r²SCAN run on C15 Ir₂Sr finished: absorption cross section per unit volume of a small sphere in water from 400 to 700 nm = 13 μm²/μm³, absorption cross section per unit volume of a small sphere in water from 700 to 1350 nm = 2.4 μm²/μm³
r²SCAN run on Fe₂GeS₄ (space group Pnma) finished: energy separation to the next valence band of the same spin = 0.00 eV
r2SCAN+U run on CrTi₂V₃P₆O₂₄ (space group P1) finished: calculated min. direct gap = 1.48 eV
r²SCAN run on Sc-Rh-Ir-Ga compound ScRhIrGa (space group F4̄3m) finished: Ga 4s electron count per atom (filled states) = 1.2, Ga 4s-band center vs. EF (occupied states) = -7.68 eV, Ga 4p electron count per atom (filled states) = 2.3, Ga 4p-band center vs. EF (occupied states) = -4.12 eV
r²SCAN run on V-Co-Ru-Pt compound VCoRuPt (space group Pmmm) finished: cell volume per atom = 13.3 Å³/atom
HSE run on nickel chromium sulfide (NiCr₅S₈) (space group P2/m) finished: calculated Eg = 0.00 eV
r²SCAN run on Co5CuGa6 (space group P2/m) finished: cell volume per atom = 11.9 Å³/atom
r²SCAN run on TaFeNiIr (space group Pmmm) finished: mean imaginary part of the interband dielectric function from 800 to 2500 nm = 30
r2SCAN+rVV10 shifted to the HSE06 gap run on C17H12N2 (space group P-1) finished: E_onset (direct absorption, α = 1/μm) = 3.64 eV, calculated absorption threshold measured from the band-gap energy = 0.09 eV, E_onset (direct absorption, α = 10/μm) = 3.76 eV, direct contribution to the absorption coefficient at 589 nm = 0.00 per μm, theoretical maximum power conversion efficiency of a 0.5 μm thick solar cell from direct absorption = 0.7 %
r²SCAN run on terbium cobalt germanide (TbCoGe) (space group Pnma) finished: bulk modulus = 75 GPa
r²SCAN run on francium sodium scandium fluoride (Fr₂NaScF₆) (space group Fm3̄m) finished: cell volume per atom = 18.0 Å³/atom
r²SCAN run on calcium cobalt rhodium silicide (CaCo₂RhSi₂) (space group Imma) finished: unscreened free-carrier plasma energy ħω_p = 3.54 eV, smallest principal Drude plasma energy ħω_p = 2.06 eV, energy of the lowest-lying plasmon = 18.97 eV, Q_LSP (−ε′/ε″) at 633 nm = 0.04, solar-weighted absorptance of an optically thick sample = 47 %, T_vis of a 10 nm film = 30 %
r2SCAN+rVV10 run on AgBiGeTe3 (space group Imm2) finished: cell volume per atom = 28.2 Å³/atom
HSE run on Ba5Ca2Nb3O15 (space group I4/m) finished: calculated Eg = 0.00 eV
r²SCAN run on titanium silicide (Ti₃Si) (space group P6₃/mmc) finished: imaginary part of the interband dielectric function at 3 eV = 12, imaginary part of the interband dielectric function at 5 eV = 9.1
r2SCAN+rVV10 run on barium platinum gold antimonide (BaPtAuSb₂) (space group P2₁/m) finished: R at λ = 450 nm = 45 %, R at λ = 550 nm = 43 %, R at λ = 633 nm = 44 %, R at λ = 650 nm = 45 %